titanium monosulphide [P-6m2], +0.75% [1-100]/[0001] shear strain by r²SCAN => N(E) within ~0.2 eV of EF 0.163 states/eV per atom, average Fermi velocity 2.415 10⁵ m/s, strain energy per atom 0.376 meV/atom, τ_shear 1.081 GPa
PdAuCu [I4mm], same cell size and shape as PdAuAg by LAK => N(E) within ~0.2 eV of EF 0.417 states/eV per atom, average Fermi velocity 6.826 10⁵ m/s
Ti2TaCu3 [Pmmm] by r²SCAN-L (remark: doubtful: it relaxed to a cell whose proportions differ from the given one's by over 8%) => N(E) within ~0.2 eV of EF 1.058 states/eV per atom
MoPt3 [P4/mmm] by r²SCAN => N(E) within ~0.2 eV of EF 0.685 states/eV per atom, average Fermi velocity 6.048 10⁵ m/s, Hill-averaged shear modulus GH 109.4 GPa, Hill-averaged Young's modulus 290.0 GPa, single-crystal elastic constant C11 498.0 GPa, single-crystal elastic constant C12 130.5 GPa